DFT results

We ran optB88-vdW//r²SCAN+rVV10 on tetrakis(dimethylamido)zirconium adsorbed on a full inhibitor layer of butanethiol (bound by BuSH → C4H9S* + ½ H2; 6.1 per nm²), less one molecule per cell, on bare W(110) surface (1.48 nm² cell) (remark: not checked against measurements; the reference layer relaxed to a lower form) and found that its molecular E_ads, negative for exothermic adsorption is -0.90 eV.
We ran r²SCAN+rVV10 on bis(ethylcyclopentadienyl)ruthenium adsorbed on a full inhibitor layer of butyl(dimethylamino)dimethylsilane (bound by SiMe2(nBu)(NMe2) → SiC8H20N* + ½ H2; 1.9 per nm²), less one molecule per cell, on bare Ru(0001) (1.57 nm² cell) (remark: not checked against measurements; the inhibitors move aside, over an unknown barrier) and found that its molecular E_ads, negative for exothermic adsorption is -0.89 eV.
We ran optB88-vdW//r²SCAN+rVV10 on HfCl4 adsorbed on c(2×2)-Cl phase on Cu(100), half a monolayer in the fourfold hollow sites (1.01 nm² cell) (remark: not checked against measurements) and found that its molecular E_ads, negative for exothermic adsorption is -0.53 eV.
When MoO2Cl2 adsorbed on bare Rh(111) surface (0.99 nm² cell) is calculated with optB88-vdW//r²SCAN+rVV10 (remark: not checked against measurements; its electronic state is in doubt; r2SCAN+rVV10's magnetism here may be an artefact), the molecular E_ads, negative for exothermic adsorption is -1.79 eV.
When MoOCl4 adsorbed on TiN(111) fully covered by NH groups sitting where the next N atoms would be (0.93 nm² cell) is calculated with rev-vdW-DF2//r²SCAN+rVV10 (remark: not checked against measurements; crowded by its periodic images; the adsorbed molecule is an ion), the molecular E_ads, negative for exothermic adsorption is -2.34 eV.
When MoCl5 adsorbed on a full inhibitor layer of phenol (bound by phenol → C6H5O* + H*; 1.7 per nm²) on amorphous Si3N4 surface with 4.3 NH2 nm⁻² and 4.3 NH nm⁻² (1.16 nm² cell) is calculated with rev-vdW-DF2//r²SCAN+rVV10 (remark: not checked against measurements; one patch of a glass that a learned potential made; the slab has a lower form), the molecular E_ads, negative for exothermic adsorption is -1.40 eV.
When bis(ethylcyclopentadienyl)ruthenium adsorbed on a full inhibitor layer of (dimethylamino)trimethylsilane (bound by SiMe3(NMe2) + H* → SiC3H9* + C2H7N; 3.1 per nm²) on hydroxylated (-111) surface of monoclinic HfO2 with terminal and bridging OH coverages of 2.3 and 2.3 nm⁻², respectively (1.31 nm² cell) is calculated with ωB97M-V//r²SCAN+rVV10 (remark: not checked against measurements; crowded by its periodic images), the molecular E_ads, negative for exothermic adsorption is -0.77 eV.
We ran rev-vdW-DF2//r²SCAN+rVV10 on bis(ethylcyclopentadienyl)ruthenium adsorbed on a full inhibitor layer of 3-hexyne (bound by hexyne + H* → C6H11*; 2.7 per nm²), less one molecule per cell, on amorphous WO3 with 4.1 OH per nm² (a model of tungsten's native oxide) (1.46 nm² cell) (remark: not checked against measurements; one patch of a glass that a learned potential made) and found that its molecular E_ads, negative for exothermic adsorption is -0.85 eV.
When Mo(CO)6 adsorbed on a full inhibitor layer of octylphosphonic acid (bound by OctPO3H2 → PC8H18O3* + ½ H2; 5.9 per nm²), less one molecule per cell, on bare Mo(110) surface (1.54 nm² cell) is calculated with optB88-vdW//r²SCAN+rVV10 (remark: not checked against measurements; the reference layer relaxed to a lower form), the molecular E_ads, negative for exothermic adsorption is -0.78 eV.
When tris(cyclopentadienyl)lanthanum adsorbed on a full inhibitor layer of (dimethylamino)trimethylsilane (bound by SiMe3(NMe2) + H* → SiC3H9* + C2H7N; 2.8 per nm²), less one molecule per cell, on amorphous SiO2 with 4.1×10¹⁴ OH/cm² (1.45 nm² cell) is calculated with rev-vdW-DF2//r²SCAN+rVV10 (remark: not checked against measurements; one patch of a glass that a learned potential made; the slab has a lower form), the molecular E_ads, negative for exothermic adsorption is -0.84 eV.
When MoCl5 adsorbed on wurtzite ZnO(0001) surface hydroxylated with 5.6 OH/nm² at bridging sites (1.08 nm² cell) is calculated with HSE06-D3(BJ)//r²SCAN+rVV10 (remark: not checked against measurements; includes a rearrangement of the surface; the polar slab has an unscreened field), the molecular E_ads, negative for exothermic adsorption is -5.26 eV.
When tetrakis(dimethylamido)hafnium adsorbed on a full inhibitor layer of (dimethylamino)trimethylsilane (bound by SiMe3(NMe2) + H* → SiC3H9* + C2H7N; 3.3 per nm²), less one molecule per cell, on Si0.5Ge0.5(100), with OH on each dimer's Si and H on its Ge, on alternate sides of the row (1.22 nm² cell) is calculated with optB88-vdW//r²SCAN+rVV10 (remark: not checked against measurements; one random arrangement of the alloy), the molecular E_ads, negative for exothermic adsorption is -1.06 eV.
When (tert-butyl)phosphine adsorbed on Ge(100)-(2×1), with one H on each dimer atom (1.28 nm² cell) is calculated with HSE06-D3(BJ)//r²SCAN+rVV10 (remark: not checked against measurements), the molecular E_ads, negative for exothermic adsorption is -0.48 eV.
We ran ωB97M-V//r²SCAN+rVV10 on (cyclopentadienyl)tris(dimethylamido)hafnium adsorbed on amorphous InGaZnO4 with 6.9×10¹⁴ OH/cm² (1.16 nm² cell) (remark: not checked against measurements; one patch of a glass that a learned potential made; the slab has a lower form) and found that its molecular E_ads, negative for exothermic adsorption is -2.64 eV.
We ran RPBE//r²SCAN+rVV10 on tricarbonyl(2,3-dimethylbutadiene)ruthenium adsorbed on clean NiAl(110) surface (0.92 nm² cell) (remark: not checked against measurements; the adsorbed molecule has a nearly broken bond) and found that its molecular E_ads, negative for exothermic adsorption is 0.85 eV.
When tetrakis(dimethylamido)hafnium adsorbed on a full inhibitor layer of butanethiol (bound by BuSH + OH* → C4H9S* + H2O; 5.8 per nm²) on hydroxylated hexagonal La2O3(0001), with 10.0 OH per nm² (1.20 nm² cell) is calculated with ωB97M-V//r²SCAN+rVV10 (remark: not checked against measurements; the slab has a lower form; the surface has many forms, and lower ones may exist), the molecular E_ads, negative for exothermic adsorption is -0.70 eV.
When tetrakis(dimethylamido)hafnium adsorbed on a full inhibitor layer of butanethiol (bound by BuSH → C4H9S* + H*; 2.5 per nm²), less one molecule per cell, on clean TiC(100) surface (1.21 nm² cell) is calculated with r²SCAN+rVV10 (remark: not checked against measurements; crowded by its periodic images), the molecular E_ads, negative for exothermic adsorption is -2.03 eV.
When tricarbonyl(trimethylenemethane)ruthenium adsorbed on a full inhibitor layer of ethanol (bound by EtOH + OH* → C2H5O* + H2O; 5.7 per nm²) on wurtzite CoO(0001) with 5.7 bridging OH per nm² (a model of cobalt's native oxide) (1.40 nm² cell) is calculated with optB88-vdW//r²SCAN+rVV10 (remark: not checked against measurements; this method nearly closes the oxide's gap), the molecular E_ads, negative for exothermic adsorption is -0.50 eV.
When bis(cyclopentadienyl)ruthenium adsorbed on Si(100)-(2×1) with Cl-Si-Si-Cl surface dimers (one Cl per dimer atom) (1.18 nm² cell) is calculated with rev-vdW-DF2//r²SCAN+rVV10 (remark: not checked against measurements), the molecular E_ads, negative for exothermic adsorption is -0.50 eV.
When dicarbonyl(cyclopentadienyl)cobalt adsorbed on bare Co(0001) (0.84 nm² cell) is calculated with r²SCAN+rVV10, the molecular E_ads, negative for exothermic adsorption is -2.72 eV.
We ran optB88-vdW//r²SCAN+rVV10 on MoO2Cl2 adsorbed on a full inhibitor layer of octylphosphonic acid (bound by OctPO3H2 → OctPO3H2*; 4.5 per nm²), less one molecule per cell, on amorphous Al2O3 with 7.2×10¹⁴ OH/cm² (1.11 nm² cell) (remark: not checked against measurements; includes a rearrangement of the surface; one patch of a glass that a learned potential made; the reference layer relaxed to a lower form; the slab has a lower form) and found that its molecular E_ads, negative for exothermic adsorption is -0.94 eV.